DFT results

According to DD-PBE0 on HSE06 geometries, an O–O defect pair (O_i–O_i) in alpha-quartz SiO2 (charge +1, spin 1/2, about C2 symmetry, nucleus: O with 2 Si at 1.62 to 1.63 Å, 2.57 Å from the atom with the most spin, mean of 2 alike) has a ¹⁷O Fermi contact term of -6.26 MHz, an electron–nuclear dipolar coupling constant T for ¹⁷O (A∥ = A_iso + 2T) of -2.05 MHz, a ¹⁷O CQ of -5.73 MHz and a Voronoi atomic spin population ρ of 0.009 electrons.
According to r2SCAN on HSE06 geometries, C on O's site in α-Al2O3 (R-3c) (charge -1, spin 1/2, about C2 symmetry, nucleus: O with 4 Al at 1.84 to 1.99 Å, 2.79 Å from the atom with the most spin, mean of 2 alike) (remark: in a test radical the isotropic part was over 25% off the all-electron value) has a ¹⁷O Fermi contact term of -3.94 MHz and an electron–nuclear dipolar coupling constant T for ¹⁷O (A∥ = A_iso + 2T) of -2.00 MHz.
At the PBEsol on HSE06 geometries level, a Mn atom occupying a Hf lattice site (Mn_Hf) in monoclinic HfO2 (charge +1, spin 2, about C1 symmetry, nucleus: O with 3 Hf at 2.14 to 2.19 Å, 2.87 Å from the atom with the most spin) (remark: the ground state is unsure) shows a ¹⁷O Fermi contact term of -6.25 MHz, an electron–nuclear dipolar coupling constant T for ¹⁷O (A∥ = A_iso + 2T) of -20.7 MHz, a ¹⁷O CQ of -7.47 MHz and a Voronoi atomic spin population ρ of 0.529 electrons.